{"formula": "AlBNAs", "sg": "P-6m2", "xc": "LDA", "remark": "without LO-TO splitting", "highest phonon wavenumber at q = 0 (without LO–TO splitting) [1/cm]": 959}
{"formula": "orthorhombic LiMgP", "sg": "Pnma, orthorhombic", "xc": "MACE-MPA-0 (machine-learned potential)", "remark": "without LO-TO splitting", "highest phonon wavenumber at q = 0 (without LO–TO splitting) [1/cm]": 406}
{"formula": "tetragonal Co₄LuP₂", "sg": "P4₂/mnm, tetragonal", "xc": "PBEsol", "remark": "without LO-TO splitting", "highest phonon wavenumber at q = 0 (without LO–TO splitting) [1/cm]": 408}
{"formula": "hexagonal PbHgLi₂", "sg": "P6₃/mmc, hexagonal", "case": "on the lattice of Li2MgPb", "xc": "PET-OMat-S (machine-learned potential)", "remark": "without LO-TO splitting", "highest phonon wavenumber at q = 0 (without LO–TO splitting) [1/cm]": 341}